Calculated properties

Calculations on RhF6* dissociation to RhF5* + F* at the (111) surface of rhodium with r²SCAN+rVV10//rev-vdW-DF2 (remark: this method puts whole depositions too far uphill; the energy of spin polarization is rev-vdW-DF2's; the slab's lower magnetic state isn't used) yield an energy of reaction with all species adsorbed separately of -1.62 eV.
Calculations on the reaction CH3C(CH2)(CH3)N* → CH3C(CH3)N* + CH2* on Mo(321) with r²SCAN+rVV10//rev-vdW-DF2 (remark: not checked against measurements) yield an energy of reaction with all species adsorbed separately of 0.16 eV.
With optB88-vdW//rev-vdW-DF2, we obtain for SiF2CH3 dissociation into CH3 and SiF2 on the Si-terminated (011) surface of IrSi (lattice axes b < a < c) (remark: not checked against measurements) an energy of reaction with all species adsorbed separately of -0.51 eV.
With r²SCAN+rVV10//rev-vdW-DF2, we obtain for the reaction CHNH2* → CHNH* + H* on Si-terminated NiSi2(111) (remark: not checked against measurements) an energy of reaction with all species adsorbed separately of -0.11 eV.
Calculations on the reaction SiH2I* → SiHI* + H* on Si-terminated PtSi(011) (axes b < a < c) with rev-vdW-DF2 (remark: not checked against measurements) yield an energy of reaction with all species adsorbed separately of -0.32 eV.
With r²SCAN+rVV10, we obtain for the reaction N-H* + MoO2Br2 → N-MoO2Br* + HBr on AlN(0001) slab in which three of every four top aluminum atoms carry NH2 and the fourth carries NH3 (1.00 nm² supercell) (remark: not checked against measurements; the adsorbed by-product has given its proton to another atom; the polar slab has an unscreened field) a reaction energy to the adsorbed products, relative to the separated reactants of -0.44 eV and an energy required to desorb the gaseous product of 0.72 eV.
Calculations on the reaction NH2* + H* → NH3(g) (recombinative desorption) at two neighbouring top atoms (Ga-NH2 and Ga-H) on H/GaN(0001) (adsorbed H outside the reacting site, 1 Al atom in the nearest like top-layer site not bonded to it) (θ_H = 0.75 ML, cell area 1.05 nm²) with r²SCAN+rVV10 (remark: not checked against measurements; the surface rearranged as it relaxed) yield a reaction energy to the separated products of 2.87 eV, an E_rxn, adsorbed final state, no desorption of 1.11 eV and an energy of desorption of the gaseous product of 1.76 eV.
With optB88-vdW//rev-vdW-DF2, we obtain for the reaction Co(cyclo[CCHCHCHCH])* → Co* + cyclo[CCHCHCHCH]* on Si-terminated CoSi2(111) (remark: this method puts whole depositions too far uphill) an energy of reaction with all species adsorbed separately of 0.42 eV.
Calculations on the reaction CF3C(O)2CHC(O)CF(O)O* → CF3C(O)2CHCO* + OCFO* on Cu(111) with rev-vdW-DF2 (remark: not checked against measurements) yield an energy of reaction with all species adsorbed separately of -1.02 eV.
Calculations on the reaction PhPO3H2 → C6H6O3P* + H* (by O-H scission, opening one of the surface's Si-O bonds; PhPO3H2 = phenylphosphonic acid) on methylated a-SiO2 (SiOCH model) with 2.8 Si-CH3 and 1.4 OH per nm² (1.45 nm² supercell) with rev-vdW-DF2//r²SCAN+rVV10 (remark: not checked against measurements; one patch of a glass that a learned potential made; the slab may have a lower form) yield a reaction energy to the adsorbed products, relative to the separated reactants of -0.53 eV.
Calculations on the reaction O-H* + MoCl5 → O-MoCl4* + HCl at a full inhibitor layer of aniline (bound by aniline + OH* → C6H6N* + H2O; 4.2 per nm²), less one molecule per cell, on a-HfO2 (6.7 OH/nm²) (1.19 nm² supercell) with HSE06-D3(BJ)//r²SCAN+rVV10 (remark: not checked against measurements; one patch of a glass that a learned potential made; other bonds change too) yield a reaction energy to the adsorbed products, relative to the separated reactants of -1.52 eV and an energy of the separated products relative to the separated reactants of -1.87 eV.
Calculations on the reaction Si-Si + H2O → Si-OH + H-Si of one molecule with one Si-Si bond in hydrogenated amorphous SiC with 42 atomic percent hydrogen (simulated as Si40C44H60) (one representative reaction site, Si(a)–Si(b) = 2.4 Å, attacked Si(a) bonded to 1 H, 1 C, 2 Si, leaving Si(b) bonded to 3 C, 1 Si, ∠Si(a)–Si(b)–X = 89°, 111°, 119°) with PBE0-D3(BJ) on r²SCAN+rVV10 geometries (remark: the same calculation in r2SCAN+rVV10 missed its lab check on reaction energies; the glass is a bond-switching model) yield a ΔrE relative to the infinitely separated molecule and glass, negative if exoergic of 0.19 eV.
Calculations on the reaction CH3NH* → CH3N* + H* on Hf/N-terminated HfN(100) with optB88-vdW//rev-vdW-DF2 (remark: not checked against measurements; the program warned about an electronic state) yield an energy of reaction with all species adsorbed separately of 0.30 eV.
Calculations on the reaction NH* + O* → OH* + N* on Al-terminated θ-CuAl2(001) with rev-vdW-DF2 (remark: not checked against measurements) yield an energy of reaction with all species adsorbed separately of 1.29 eV.
With rev-vdW-DF2//r²SCAN+rVV10, we obtain for the reaction CoCp2 → Co(C5H5)* + C5H5* (CoCp2 = bis(cyclopentadienyl)cobalt) at a full inhibitor layer of aniline (bound by aniline → C6H6N* + ½ H2; 2.0 per nm²), less one molecule per cell, on clean Co(0001) (1.47 nm² supercell) (remark: not checked against measurements) a reaction energy to the adsorbed products, relative to the separated reactants of -1.96 eV.
With optB88-vdW//rev-vdW-DF2, we obtain for the surface step cyclo[CH(SiH3)CHCHCHCH]* → (Cp)* + SiH3* on the Si-terminated C54-TiSi2(111) surface (remark: not checked against measurements; the surface itself rearranges) an energy of reaction with all species adsorbed separately of -0.51 eV.
Calculations on the reaction Mo(MeCp)(CO)2(NO) → Mo(MeCp)(CO)(NO)* + CO (Mo(MeCp)(CO)2(NO) = dicarbonyl(methylcyclopentadienyl)(nitrosyl)molybdenum) at a full inhibitor layer of aniline (bound by aniline + OH* → C6H6N* + H2O; 4.5 per nm²), less one molecule per cell, on a-Al2O3 (7.2 OH/nm²) (1.11 nm² supercell) with r²SCAN+rVV10 (remark: not checked against measurements; one patch of a glass that a learned potential made; the slab has a lower form) yield an energy of the separated products relative to the separated reactants of 1.88 eV.
With RPBE//rev-vdW-DF2, we obtain for *PH2 → *PH + *H on the Al/Ir-terminated IrAl(110) facet (remark: not checked against measurements) an energy of reaction with all species adsorbed separately of -0.04 eV.
Calculations on the reaction Ru(C2H5)Cp(CO)* → Ru(C2H5)(CO)* + (Cp)* on Ru(10-15) with r²SCAN+rVV10//rev-vdW-DF2 (remark: this method puts whole depositions too far uphill) yield an energy of reaction with all species adsorbed separately of -0.48 eV.
With ωB97M-V//r²SCAN+rVV10, we obtain for the reaction Si-H* + hexyne → Si-(hexyne·H)* (hexyne = 3-hexyne) on Si(100) (2×1) reconstructed surface with every dimer atom capped by one H (1.18 nm² supercell) (remark: not checked against measurements) a reaction energy to the adsorbed products, relative to the separated reactants of -2.12 eV.
With RPBE//rev-vdW-DF2, we obtain for SiClF2(ads) → SiF2(ads) + Cl(ads) on Si-terminated tetragonal WSi2(112) (remark: not checked against measurements) an energy of reaction with all species adsorbed separately of -0.06 eV.
Calculations on the reaction Ge-H* + SiH4 → Ge-SiH3* + H2 on Ge(100) (2×1) reconstructed surface with every dimer atom capped by one H (1.28 nm² supercell) with ωB97M-V//r²SCAN+rVV10 with a CCSD(T) cluster correction (remark: not checked against measurements; other bonds change too) yield a reaction energy to the adsorbed products, relative to the separated reactants of -0.32 eV, an energy of the separated products relative to the separated reactants of -0.28 eV and an energy required to desorb the gaseous product of 0.04 eV.
With optB88-vdW//rev-vdW-DF2, we obtain for bond scission in CNH* to give NH* and a carbon adatom on the Al-terminated (110) facet of γ-TiAl (remark: not checked against measurements) an energy of reaction with all species adsorbed separately of -1.07 eV.
With optB88-vdW//rev-vdW-DF2, we obtain for H atom transfer from adsorbed HCHO to the Si-terminated NbSi2(10-12) surface, leaving HCO* (remark: not checked against measurements; the surface itself rearranges) an energy of reaction with all species adsorbed separately of 0.34 eV.
Calculations on the dissociation step Mo(HCl)(NH2)(ad) → Mo(NH2)(ad) + HCl(ad) on β-Mo2N(001) with mixed Mo/N termination with RPBE//rev-vdW-DF2 (remark: this method puts whole depositions too far uphill) yield an energy of reaction with all species adsorbed separately of 0.21 eV.
With r²SCAN+rVV10, we obtain for the reaction N-H* + Mo(C6H6)2 → N-Mo(C6H6)(C6H6·H)* on β-Si3N4(0001) with mixed OH/NH termination (6.0 and 6.0 groups per nm², respectively) (1.50 nm² supercell) (remark: not checked against measurements; a structure isn't fully relaxed; the path runs on past a lower product; the path was followed in a higher electronic state; the slab has a lower form) a reaction energy to the adsorbed products, relative to the separated reactants of 1.62 eV.
With optB88-vdW//r²SCAN+rVV10, we obtain for the reaction AcOH → OAc* + H* (by O-H scission, with the H going to the surface's N; AcOH = acetic acid) on bare TiN(100) (1.16 nm² cell) (remark: not checked against measurements) a reaction energy to the adsorbed products, relative to the separated reactants of -1.70 eV.
Calculations on H transfer from adsorbed cyclo[CH2CH2CHCHCH] to the Pt(111) surface to form adsorbed cyclopentadiene with RPBE//rev-vdW-DF2 (remark: not checked against measurements) yield an energy of reaction with all species adsorbed separately of 0.01 eV.
Calculations on the reaction 2 As (top layer) → As2(g) + a dimer vacancy (desorption of a group V dimer) at the two atoms of one dimer (bare As and bare As) on clean GaAs(001)-c(4×4)β, strained by +3.0% in its plane (middle dimer of the dimer group, 1.35 nm² slab cell) with HSE06-D3(BJ)//r²SCAN+rVV10 (remark: not checked against measurements; for the first to leave a perfect terrace) yield a reaction energy to the separated products of 4.95 eV.
With r²SCAN+rVV10//rev-vdW-DF2, we obtain for the elementary step CH2* → CH* + H* on Si-terminated MoSi2(10-11) (hexagonal phase) (remark: not checked against measurements) an energy of reaction with all species adsorbed separately of 0.08 eV.
With rev-vdW-DF2//r²SCAN+rVV10, we obtain for the reaction OctPO3H2 → C8H18O3P* + H* (by C-H scission; OctPO3H2 = octylphosphonic acid) on clean W(110) (1.48 nm² supercell) (remark: not checked against measurements) a reaction energy to the adsorbed products relative to the separated reactants (annealed surface) of -2.50 eV.
With RPBE//r²SCAN+rVV10, we obtain for the etch step Cl2(g) → 2 Cl (each on 3 Ti) (Cl2 breaking its Cl-Cl bond) on clean Ti(0001) (1.19 nm² surface cell) (remark: not checked against measurements; its electronic state is in doubt; r2SCAN+rVV10's magnetism here may be an artefact) a reaction energy relative to the separated reactants of -6.27 eV.